Calculated properties

TiFe$_4$In (space group F$\bar{4}$3m, No. 216) was studied in DFT-PBEsol (remark: doubtful), where its elastic stiffness c44 equals 97.60 GPa, its maximum spin magnetic moment on a single atom equals 1.704 μ_B, its magneto-crystalline anisotropy energy per atom (positive values indicate an easy axis) equals 0.000 meV per atom, its K$_u$ equals 0.000 MJ/m³, its atomic orbital magnetic moment (most magnetic element) equals 0.044 μ_B and its polycrystalline Poisson's ratio ν (Hill average) equals 0.289. Within MACE-MPA-0+D3(BJ) (machine-learned potential), BaIn$_2$O$_4$ (space group R$\bar{3}$m, No. 166) is found to have an elastic stiffness c44 of 28.65 GPa and a polycrystalline Poisson's ratio ν (Hill average) of 0.394. MgMnFe2N (space group P4/mmm) was studied in MACE-MPA-0 (machine-learned potential), where its elastic stiffness c44 equals 60.07 GPa, its polycrystalline Poisson's ratio ν (Hill average) equals 0.265, its polycrystalline longitudinal sound velocity equals 6.246 km/s, its transverse acoustic velocity v$_T$ in polycrystalline form equals 3.533 km/s and its θ$_D$^el equals 518.2 K. Pd$_3$AgSn$_2$Sb$_6$ (space group R$\bar{3}$, No. 148) was studied in MACE-MPA-0 (machine-learned potential), where its elastic stiffness c44 equals 14.38 GPa, its polycrystalline Poisson's ratio ν (Hill average) equals 0.401, its polycrystalline longitudinal sound velocity equals 3.284 km/s, its transverse acoustic velocity v$_T$ in polycrystalline form equals 1.333 km/s and its θ$_D$^el equals 154.8 K. Al$_2$SSe$_2$ (space group I4$_1$md, No. 109) was studied in SevenNet-0 (machine-learned potential), where its elastic stiffness c44 equals 13.44 GPa, its polycrystalline Poisson's ratio ν (Hill average) equals 0.298, its polycrystalline longitudinal sound velocity equals 3.742 km/s, its transverse acoustic velocity v$_T$ in polycrystalline form equals 2.006 km/s and its θ$_D$^el equals 219.9 K. MgZn3Te4 (space group P-43m) was studied in HISS, where its elastic stiffness c44 equals 29.22 GPa, its polycrystalline Poisson's ratio ν (Hill average) equals 0.300, its polycrystalline longitudinal sound velocity equals 3.894 km/s, its transverse acoustic velocity v$_T$ in polycrystalline form equals 2.081 km/s and its θ$_D$^el equals 223.4 K. K$_2$BiRuO$_6$ (space group Fm$\bar{3}$m, No. 225) was studied in DFT (r2SCAN), where its elastic stiffness c44 equals 33.50 GPa, its maximum spin magnetic moment on a single atom equals 0.800 μ_B, its transverse acoustic velocity v$_T$ in polycrystalline form equals 3.105 km/s and its θ$_D$^el equals 414.6 K. SbNi$_2$GaO$_6$ (space group R3, No. 146) was studied in MACE-MPA-0 (machine-learned potential), where its elastic stiffness c44 equals 75.39 GPa, its polycrystalline Poisson's ratio ν (Hill average) equals 0.307, its polycrystalline longitudinal sound velocity equals 6.845 km/s, its transverse acoustic velocity v$_T$ in polycrystalline form equals 3.609 km/s and its θ$_D$^el equals 545.6 K. Within DFT-PBEsol, Cs$_2$CuRhF$_6$ (space group Fm$\bar{3}$m, No. 225) is found to have an elastic stiffness c44 of 30.11 GPa, a median optical excitation energy of 1.321 eV and a polycrystalline Poisson's ratio ν (Hill average) of 0.422. Cu$_2$In$_2$SnSb (space group R3m, No. 160) (cell parameters taken from Au$_2$In$_2$SnSb) was studied in MACE-MPA-0 (machine-learned potential), where its elastic stiffness c44 equals 10.86 GPa, its polycrystalline Poisson's ratio ν (Hill average) equals 0.365, its polycrystalline longitudinal sound velocity equals 2.567 km/s, its transverse acoustic velocity v$_T$ in polycrystalline form equals 1.184 km/s and its θ$_D$^el equals 134.1 K. Ti$_2$NbMo$_3$ (space group R$\bar{3}$m, No. 166) was studied in PET-MAD-S 1.6 (machine-learned potential), where its elastic stiffness c44 equals 66.51 GPa, its polycrystalline Poisson's ratio ν (Hill average) equals 0.316, its polycrystalline longitudinal sound velocity equals 6.087 km/s, its transverse acoustic velocity v$_T$ in polycrystalline form equals 3.155 km/s and its θ$_D$^el equals 406.5 K. Within PET-OMAD-S (machine-learned potential), Pd$_2$Pb$_3$ (space group P6$_3$/mmc, No. 194) is found to have an elastic stiffness c44 of 25.54 GPa, a polycrystalline Poisson's ratio ν (Hill average) of 0.394, a polycrystalline longitudinal sound velocity of 2.864 km/s, a transverse acoustic velocity v$_T$ in polycrystalline form of 1.199 km/s and a θ$_D$^el of 140.8 K.